crystal & system & method & remark & result \\
\hline
orthorhombic MgZnO$_2$ (Pmc2₁) doped with Ce at 3.12% of the Zn sites, i.e. 6.6×10²⁰ Ce per cm³ & ordered alloy, periodic array of neutral dopants, at the undoped r2SCAN lattice, no spin-orbit coupling & TASK on r2SCAN geometries & not checked against measurements & Fermi level above the conduction band edge (undoped host with as many electrons in rigid bands) 0.687 eV; density of states at the Fermi level (undoped host with as many electrons in rigid bands) 1.6e+21 per eV per cm³ \\
chlorine-doped ZnSe (F-43m) with a dopant concentration of 6.9×10²⁰ atoms/cm³ (3.12% of the selenium replaced) & periodic array of neutral dopants, at the undoped r2SCAN lattice, no spin-orbit coupling & TASK on r2SCAN geometries & not checked against measurements; the sampled k-points may miss some valleys & Fermi level above the conduction band edge 1.006 eV \\
MgZnO$_2$ in space group Pmc2₁ doped to 1.3×10²¹ cm⁻³ with Ce on the Mg sublattice (6.25% of sites) & ordered alloy, periodic array of neutral dopants, at the undoped r2SCAN lattice, no spin-orbit coupling & TASK on r2SCAN geometries & not checked against measurements & Fermi level above the conduction band edge 0.960 eV \\
diamond:Sb (Fd-3m host, 3.12% Sb occupancy of the C sites, 5.5×10²¹ dopants per cm³) & periodic array of neutral dopants, at the undoped r2SCAN lattice, no spin-orbit coupling & LAK on r2SCAN geometries & not checked against measurements; the Fermi level is uncertain & Fermi level above the conduction band edge 0.535 eV \\
iodine-doped ZnSe (F-43m) with a dopant concentration of 6.9×10²⁰ atoms/cm³ (3.12% of the selenium replaced) & periodic array of neutral dopants, at the undoped r2SCAN lattice, no spin-orbit coupling & r²SCAN & not checked against measurements & Fermi level above the conduction band edge (undoped host with as many electrons in rigid bands) 1.164 eV; density of states at the Fermi level (undoped host with as many electrons in rigid bands) 1.9e+21 per eV per cm³ \\
Si-doped InGaZnO$_4$ (R3m, 4% of Zn sites, 4.9×10²⁰ cm⁻³) & crystal with Ga and Zn in separate layers, periodic array of neutral dopants, at the undoped r2SCAN lattice, site symmetry m, no spin-orbit coupling & r²SCAN & not checked against measurements & Fermi level above the conduction band edge (undoped host with as many electrons in jellium) 1.140 eV \\
sulfur-doped InSb (F-43m) with a dopant concentration of 2.3×10²⁰ atoms/cm³ (1.56% of the antimony replaced) & periodic array of neutral dopants, at the undoped r2SCAN+rVV10 lattice, no spin-orbit coupling & LAK on r2SCAN geometries & not checked against measurements & Fermi level above the conduction band edge (undoped host with as many electrons in rigid bands) 0.763 eV; density of states at the Fermi level (undoped host with as many electrons in rigid bands) 1.9e+21 per eV per cm³ \\
zirconium-doped α-Ga$_2$O$_3$ (R-3c), 6.25% Ga-site substitution, 2.6×10²¹ cm⁻³ & periodic array of neutral dopants, at the undoped r2SCAN lattice, no spin-orbit coupling & r²SCAN & not checked against measurements & Fermi level above the conduction band edge (undoped host with as many electrons in jellium) 1.813 eV \\
sulfur-doped GaP (F-43m) with a dopant concentration of 7.7×10²⁰ atoms/cm³ (3.12% of the phosphorus replaced) & periodic array of neutral dopants, at the undoped r2SCAN lattice, no spin-orbit coupling & TASK on r2SCAN geometries & not checked against measurements; the sampled k-points may miss some valleys & Fermi level above the conduction band edge (undoped host with as many electrons in jellium) 0.225 eV \\
tellurium-doped AlAs (F-43m) with a dopant concentration of 6.8×10²⁰ atoms/cm³ (3.12% of the arsenic replaced) & periodic array of neutral dopants, at the undoped r2SCAN lattice, no spin-orbit coupling & HSE06 on r2SCAN geometries & not checked against measurements & Fermi level above the conduction band edge 0.323 eV \\
3C-SiC (F-43m) with Se on 3.12% of the Si sites (1.5×10²¹ cm⁻³) & periodic array of neutral dopants, at the undoped r2SCAN lattice, site symmetry -43m, no spin-orbit coupling & TASK on r2SCAN geometries & not checked against measurements; another form is close in energy, and other methods may prefer it & Fermi level above the conduction band edge (undoped host with as many electrons in rigid bands) 1.031 eV; density of states at the Fermi level (undoped host with as many electrons in rigid bands) 5.2e+21 per eV per cm³ \\
α-Ga2O3 (R-3c) with Ge on 3.12% of the Ga sites (1.3×10²¹ cm⁻³) & periodic array of neutral dopants, at the undoped r2SCAN lattice, no spin-orbit coupling & r²SCAN & not checked against measurements & Fermi level above the conduction band edge (undoped host with as many electrons in jellium) 1.284 eV \\
InAlP$_2$ in space group P-4m2 doped to 1.4×10²¹ cm⁻³ with Se on the P sublattice (6.25% of sites) & ordered alloy, periodic array of neutral dopants, at the undoped r2SCAN lattice, no spin-orbit coupling & LAK on r2SCAN geometries & not checked against measurements; the sampled k-points may miss some valleys & Fermi level above the conduction band edge (undoped host with as many electrons in jellium) 0.355 eV \\
P-4m2 GaAlAs$_2$ doped with 1.4×10²¹ cm⁻³ Te (6.25% of the As sites) & ordered alloy, periodic array of neutral dopants, at the undoped r2SCAN lattice, no spin-orbit coupling & LAK on r2SCAN geometries & not checked against measurements; the sampled k-points may miss some valleys & Fermi level above the conduction band edge 0.487 eV \\
hexagonal 2H-MoSe$_2$ (P63/mmc) with Se sites 1% occupied by I (3.2×10²⁰ dopants/cm³) & bulk layered crystal, periodic array of neutral dopants, at the undoped r2SCAN+rVV10 lattice, no spin-orbit coupling & r2SCAN on r2SCAN+rVV10 geometries & not checked against measurements; the sampled k-points may miss some valleys & Fermi level above the conduction band edge (undoped host with as many electrons in jellium) 0.083 eV \\
MgZnO$_2$ in space group Pmc2₁ doped to 2.6×10²¹ cm⁻³ with Al on the Mg sublattice (12.5% of sites) & ordered alloy, periodic array of neutral dopants, at the undoped r2SCAN lattice, no spin-orbit coupling & LAK on r2SCAN geometries & not checked against measurements & Fermi level above the conduction band edge 1.547 eV \\